According to r2SCAN+U, MnPO4 in Pnma has a heat of formation of -2.32 eV per atom.
According to DFT (r2SCAN), Mg6NiO8 in Cmmm has a heat of formation of -2.53 eV per atom.
According to DFT (r2SCAN), LiNi4Zn3 in Pmmm has a heat of formation of -0.17 eV per atom.
According to DFT (r2SCAN), LaCoN3 in P21/m has a heat of formation of -0.41 eV per atom.
According to DFT (r2SCAN), TiFeBe2 in Fm-3m has a heat of formation of -0.12 eV per atom.
According to r2SCAN+rVV10, LiYGe in F-43m has a heat of formation of -0.68 eV per atom.
According to DFT (r2SCAN), Cs2Pd3S4 in Fmmm has a heat of formation of -0.90 eV per atom.
At the DFT (r2SCAN) level, Gd8Nb7VO32 in C2 shows a heat of formation of -3.38 eV per atom.
According to DFT (r2SCAN), Nd2MnRhO6 in P21/c has a heat of formation of -2.66 eV per atom.
At the hybrid DFT (HSE06) level, MgZnTi2O6 in R3 shows a heat of formation of -2.81 eV per atom.
According to DFT (r2SCAN), Li2ZrWO6 in R3 has a heat of formation of -2.77 eV per atom.
At the DFT (r2SCAN) level, Y2Ni2Al in Immm shows a heat of formation of -0.52 eV per atom.